{"formula": "tetragonal PbTiO3", "sg": "P4mm", "case": "Na on Ti's site", "xc": "HSE06", "remark": "this charge state isn't settled", "distance from the Na atom to its nearest neighbour, O (charge -1) [Å]": 2.21, "displacement of the Na atom from the lattice site (charge -1) [Å]": 0.10, "distance from the Na atom to its nearest neighbour, O (charge -3) [Å]": 2.19, "displacement of the Na atom from the lattice site (charge -3) [Å]": 0.15}
{"formula": "cubic Y2O3", "sg": "Ia-3", "case": "Na_i", "xc": "r2SCAN", "remark": "this charge state isn't settled", "distance from the Na atom to its nearest neighbour, O (charge -1) [Å]": 2.29}
{"formula": "B-Ta2O5", "case": "Na_Ta", "xc": "HSE06", "remark": "this charge state isn't settled", "distance from the Na atom to its nearest neighbour, O (charge -1) [Å]": 2.15, "displacement of the Na atom from the lattice site (charge -1) [Å]": 0.28, "distance from the Na atom to its nearest neighbour, O (charge -4) [Å]": 2.12, "displacement of the Na atom from the lattice site (charge -4) [Å]": 0.09}
{"formula": "bixbyite In2O3", "sg": "Ia-3", "case": "Na_i", "xc": "DD-RSH-CAM", "distance from the Na atom to its nearest neighbour, O (charge +1) [Å]": 2.27}
{"formula": "rhombohedral LaAlO3", "case": "Na_i", "xc": "r2SCAN", "remark": "this charge state isn't settled", "distance from the Na atom to its nearest neighbour, O (charge 0) [Å]": 2.03}
{"formula": "ceria (CeO2)", "sg": "Fm-3m", "case": "interstitial Na", "xc": "DD-RSH-CAM", "remark": "this charge state isn't settled", "distance from the Na atom to its nearest neighbour, O (charge +1) [Å]": 2.35, "distance from the Na atom to its nearest neighbour, O (charge 0) [Å]": 2.37}
{"formula": "monoclinic HfO2", "sg": "P2_1/c", "case": "Na_i", "xc": "HSE06", "distance from the Na atom to its nearest neighbour, O (charge +1) [Å]": 2.03, "distance from the Na atom to its nearest neighbour, O (charge 0) [Å]": 2.04}
{"formula": "rutile TiO2", "sg": "P42/mnm", "case": "Na on Ti's site", "xc": "r2SCAN", "distance from the Na atom to its nearest neighbour, O (charge +1) [Å]": 2.11, "displacement of the Na atom from the lattice site (charge +1) [Å]": 0.11}
{"formula": "cubic SrTiO3", "sg": "Pm-3m", "case": "Na on Ti's site", "xc": "HSE06", "distance from the Na atom to its nearest neighbour, O (charge 0) [Å]": 2.01, "displacement of the Na atom from the lattice site (charge 0) [Å]": 0.22, "distance from the Na atom to its nearest neighbour, O (charge -3) [Å]": 2.13, "displacement of the Na atom from the lattice site (charge -3) [Å]": 0.00}
{"formula": "monoclinic ZrO2", "case": "Na_Zr", "xc": "DD-RSH-CAM", "distance from the Na atom to its nearest neighbour, O (charge +1) [Å]": 2.05, "displacement of the Na atom from the lattice site (charge +1) [Å]": 0.65, "distance from the Na atom to its nearest neighbour, O (charge 0) [Å]": 2.17, "displacement of the Na atom from the lattice site (charge 0) [Å]": 0.30, "distance from the Na atom to its nearest neighbour, O (charge -3) [Å]": 2.21, "displacement of the Na atom from the lattice site (charge -3) [Å]": 0.07}
{"formula": "ordered Hf0.5Zr0.5O2", "sg": "Cmmm", "case": "Na_Hf", "xc": "DD-RSH-CAM", "distance from the Na atom to its nearest neighbour, O (charge +1) [Å]": 2.14, "displacement of the Na atom from the lattice site (charge +1) [Å]": 0.15, "distance from the Na atom to its nearest neighbour, O (charge 0) [Å]": 2.09, "displacement of the Na atom from the lattice site (charge 0) [Å]": 0.36, "distance from the Na atom to its nearest neighbour, O (charge -2) [Å]": 2.23, "displacement of the Na atom from the lattice site (charge -2) [Å]": 0.08}
{"formula": "ferroelectric LiNbO3", "sg": "R3c", "case": "interstitial Na", "xc": "r2SCAN", "remark": "the guest may have taken a host atom's site", "distance from the Na atom to its nearest neighbour, O (charge +1) [Å]": 2.13}
{"formula": "zircon (ZrSiO4)", "case": "Na_i", "xc": "DD-RSH-CAM", "remark": "this charge state isn't settled", "distance from the Na atom to its nearest neighbour, O (charge -1) [Å]": 2.03}
{"formula": "Ga1 In1 O4 Zn1", "sg": "R3m", "case": "Na_Zn", "xc": "DD-RSH-CAM", "distance from the Na atom to its nearest neighbour, O (charge +1) [Å]": 2.06, "displacement of the Na atom from the lattice site (charge +1) [Å]": 0.44, "distance from the Na atom to its nearest neighbour, O (charge 0) [Å]": 2.15, "displacement of the Na atom from the lattice site (charge 0) [Å]": 0.08, "distance from the Na atom to its nearest neighbour, O (charge -1) [Å]": 2.17, "displacement of the Na atom from the lattice site (charge -1) [Å]": 0.04}
{"formula": "rutile SnO2", "sg": "P4_2/mnm", "case": "Na_Sn", "xc": "r2SCAN", "remark": "this charge state isn't settled", "distance from the Na atom to its nearest neighbour, O (charge +1) [Å]": 2.13, "displacement of the Na atom from the lattice site (charge +1) [Å]": 0.00}
{"formula": "alpha-quartz GeO2", "case": "Na_Ge", "xc": "HSE06", "remark": "this charge state isn't settled", "distance from the Na atom to its nearest neighbour, O (charge +3) [Å]": 2.19, "displacement of the Na atom from the lattice site (charge +3) [Å]": 2.14, "distance from the Na atom to its nearest neighbour, O (charge +2) [Å]": 2.15, "displacement of the Na atom from the lattice site (charge +2) [Å]": 1.96, "distance from the Na atom to its nearest neighbour, O (charge -1) [Å]": 2.33, "displacement of the Na atom from the lattice site (charge -1) [Å]": 1.27}